Computed values

Na₂MgSe₂ (Ibam), +2.4% axial strain along [001] at fixed cross-section | LDA | hole eff. mass (directional harmonic avg.) 0.526 m₀ | elastic strain energy 1.772 meV/atom | σ (uniaxial, tension positive) 0.948 GPa
defect chalcopyrite cadmium gallium selenide, under biaxial strain of -3% in the (001) plane | LDA | hole eff. mass (directional harmonic avg.) 0.265 m₀
wurtzite AlN (P63mc), -0.8% biaxial strain in the (10-10) plane | PBE | hole eff. mass (directional harmonic avg.) 0.656 m₀ | elastic strain energy 1.723 meV/atom | average in-plane stress (tensile positive) -3.188 GPa
WMoO₆ (Pmm2) | PBEsol (remark: doubtful: the gap is so narrow that the bands may be inverted) | hole eff. mass (directional harmonic avg.) 1.649 m₀
Ga₃AlO₆ (R3), under biaxial strain of -1.5% in the (0001) plane | PBE | hole eff. mass (directional harmonic avg.) 1.394 m₀ | elastic strain energy 6.760 meV/atom | average in-plane stress (tensile positive) -7.207 GPa
InGa₂Al₃N₆ (P3m1), shear strain of +1.12% between the [11̄00] and [0001] directions | PBEsol | hole eff. mass (directional harmonic avg.) 0.667 m₀ | elastic strain energy 0.372 meV/atom | τ 0.924 GPa
BaAl₂HfO₆ (P4/mmm) | PBE | hole eff. mass (directional harmonic avg.) 2.198 m₀ | G_VRH 117.6 GPa | VRH Young's modulus 291.4 GPa | elastic constant C11 306.7 GPa | elastic constant C12 166.2 GPa
LiMg₆GaO₈ (P4/mmm) | mBJ | hole eff. mass (directional harmonic avg.) 1.808 m₀
BaFe2HfO6 (R3), -2.4% biaxial strain in the (0001) plane | PBEsol (remark: doubtful) | hole eff. mass (directional harmonic avg.) 2.349 m₀
CdZn₃O₄ (Amm2), under biaxial strain of +1% in the (001) plane | PBE (remark: doubtful: the gap is so narrow that the bands may be inverted) | hole eff. mass (directional harmonic avg.) 0.188 m₀
Ga₂SeS (P6̄m2), under uniaxial strain of +1% in the [11̄00] direction | optB88-vdW | hole eff. mass (directional harmonic avg.) 0.270 m₀
tetragonal strontium titanium oxide (I4/mcm), +3% axial strain along [001] at fixed cross-section | PBEsol (remark: doubtful) | hole eff. mass (directional harmonic avg.) 1.648 m₀
Sc₂Al₃BN₆ (Cm) | r²SCAN (remark: doubtful) | hole eff. mass (directional harmonic avg.) 3.947 m₀
cubic caesium cadmium bromide | LDA (remark: doubtful) | hole eff. mass (directional harmonic avg.) 0.426 m₀
Na2KS3 (Amm2), +2.25% uniaxial strain along [100], other dimensions held | PBE | hole eff. mass (directional harmonic avg.) 1.446 m₀ | elastic strain energy 1.208 meV/atom | σ (uniaxial, tension positive) 0.820 GPa
MgCdZn₃Te₅ (R3m) | RPBE | hole eff. mass (directional harmonic avg.) 0.323 m₀